Calculated properties

Crystal  Space group  Method  Phonon-limited resistivity at 300 K [μΩ cm]
RuTa2W  Fm-3m, #225  DFT-PBEsol  8.7
CNTaZr  P4/mmm, #123  DFT-PBEsol  15.5
PtCu  P63/mmc  DFT-PBEsol  3.8
BaRu2Sb2  I4/mmm, #139  DFT-r2SCAN  33.6
TaWN2  P-6m2  DFT-PBEsol  26.8
HfSb2Zr3  P-4m2, #115  DFT-PBEsol  30.2
LiMg4In  Amm2  DFT-r2SCAN  7.5
FeSi-type GaPt  -  DFT-PBEsol  27.6